DFT results

At the HSE06 on r²SCAN geometries level, an In atom (bonded to 5 O at 2.04 to 2.24 Å) in amorphous InGaZnO4 of low density (5.53 g/cm³) (defect-free, quenched sample 4) (remark: such values missed their lab check, which had only other elements; a learned potential made the glass; the sign means little, as η is near 1) shows a ¹¹⁵In quadrupolar coupling constant C_Q of -403 MHz. At the r²SCAN level, an O atom (bonded to 1 In and 3 Zn; 2.86 Å from the defect) at an O vacancy holding one H (charge +1; as H on metal; the missing O was bonded to 4 Zn; nearest metals Zn at 2.0 Å, Zn at 2.1 Å, Zn at 2.2 Å, Zn at 2.6 Å and Zn at 3.6 Å) in amorphous InZnO_x (In/Zn = 1/5) (remark: not checked against measurements; a learned potential made the glass; includes a lasting rearrangement of the glass; without the cell's charged background, about 0.2 eV higher per unit of positive charge; with the core hole its sign may differ) shows an initial-state O 1s core-level shift (CLS) from the mean O binding energy in the defect-free film of 0.20 eV and a defect-induced initial-state shift in the O 1s binding energy of the same atom of 0.19 eV. At the r²SCAN ΔSCF level, a Hf atom (bonded to 5 O at 1.89 to 2.12 Å; 3.5 Å from the defect's centre; 3.4 Å into the amorphous HfO2 from the electrode's outer plane) at La on Hf's site (2.9 Å into the amorphous HfO2 from the electrode's outer plane) in a stack of amorphous HfO2 capacitor with TiN(001) electrodes and 5.2 excess O atoms per nm² (remark: atoms' shifts narrowly missed their lab check; one small model of the interface; the stack has a lower, rebuilt form; includes a wider rearrangement of the stack; atoms move off their sites; the oxide's binding energies are probably too high) shows a ΔBE (Hf 4f, Fermi-referenced solid minus vacuum-referenced HfF4 gas) of -9.56 eV. According to harmonic transition-state theory on RPBE//rev-vdW-DF2, cyclo[CCHCHCHCH](ads) → cyclo[CCCHCHCH](ads) + H(ads) over Al-terminated Al3Ta (110) has a log10 of the forward rate constant in s⁻¹ at 200 °C of -0.5, a log10 of the forward rate constant in s⁻¹ at 300 °C of 1.9, a log10 of the forward rate constant in s⁻¹ at 400 °C of 3.6 and a log10(k_rev/s⁻¹) at 300 °C, per site at unit coverages of 8.5. According to r²SCAN, the P(Si)-O(i) associate in β-trisilicon tetranitride (P63/m, hexagonal) (in its lowest form at each charge) (remark: not checked against measurements) has a lowest principal value of the defect elastic dipole, q = -1, Fermi energy at the valence-band maximum (expansion positive) of -5.7 eV, a middle principal elastic dipole moment at charge -1, Fermi level at VBM (sign convention: positive expands the crystal) of 6.1 eV and a most positive principal value of the elastic dipole tensor for charge state -1, Fermi level pinned at the VBM (positive for an expansive defect) of 9.6 eV. According to PBEsol + harmonic transition-state theory on rescaled r²SCAN geometries and vibrations, F(i) diffusion in titanium (P63/mmc, hexagonal) (in the fastest direction, nearly isotropic, under 1 bar of F2, as if the solution stayed dilute and no compound formed) (remark: not checked against measurements; beyond the dilute limit, so only a formal value) has a log10 permeability in atoms/(m·s) at 100 °C of 47.2, a log10 permeability in atoms/(m·s) at 400 °C of 34.6 and a log10 permeability in atoms/(m·s) at 800 °C of 28.8. At the r²SCAN+rVV10 level, InCl3 adsorbed on hydroxylated α-quartz SiO2(0001) with 9.7 geminal OH groups per nm² (coverage 0.70 per nm², intact) shows a min. d(In–O), adsorbate In to surface O of 2.21 Å, a closest H···Cl hydrogen-bonding contact, surface O-H as donor of 2.23 Å and a largest Δd(In-Cl) on adsorption of 0.064 Å. At the r²SCAN+rVV10 level, the reaction HF(g) → HF(surface, split or whole) on OH-terminated MgO(111) (initial bridging hydroxyl density 13.1 nm⁻²) with HF adsorbed at a coverage of 6.6 nm⁻² (0.92 nm² cell) (remark: not checked against measurements; a rebuilt layer, which a real surface needn't reach) shows an average ΔE of reaction over the coverage range from zero to the present coverage of -1.49 eV and a ΔEr averaged over the coverage interval starting at 4.4 nm⁻² and ending at this coverage of -1.36 eV.